- Al3GaP3As (Amm2): GGA-PBEsol highest zone-centre vibration of the computed cell 428.1 cm⁻¹, energy of mixing from Ga4P3As and Al4P3As in the Amm2 structure -1.636 meV/atom
- SnZr3O4F6 (Fm-3m): SevenNet-0 (machine-learned potential) highest zone-centre vibration of the computed cell 568.1 cm⁻¹
- Ca3AsSb (Pm-3m): GGA-PBEsol highest zone-centre vibration of the computed cell 328.3 cm⁻¹
- NaCl-type scandium phosphide: GGA-PBEsol highest zone-centre vibration of the computed cell 332.4 cm⁻¹
- 3R-tungsten diselenide: PET-OMat-S+D3(BJ) (machine-learned potential) highest zone-centre vibration of the computed cell 300.2 cm⁻¹
- MgZnO2 (P4/mmm): GGA-PBE highest zone-centre vibration of the computed cell 478.0 cm⁻¹, energy of mixing from MgO and ZnO in the Fm-3m structure -6.451 meV/atom
- Na2ZrMoO6 (R3): GGA-PBE highest zone-centre vibration of the computed cell 859.5 cm⁻¹
- NaLaHfZrO6 (Cm): r²SCAN highest zone-centre vibration of the computed cell 801.6 cm⁻¹
- Al2AsP (P-4m2): GGA-PBEsol highest zone-centre vibration of the computed cell 413.6 cm⁻¹, energy of mixing from AlAs and AlP in the F-43m structure 7.040 meV/atom
- K2NaNb3O9 (P3m1): MACE-MPA-0 (machine-learned potential) highest zone-centre vibration of the computed cell 869.9 cm⁻¹, energy of mixing from KNbO3 and NaNbO3 in the R3m structure 2.084 meV/atom
- CuPt-ordered Ga2PAs (R3m): GGA-PBE highest zone-centre vibration of the computed cell 358.2 cm⁻¹
- magnesium silicon nitride (P3m1): GGA-PBEsol highest zone-centre vibration of the computed cell 1039 cm⁻¹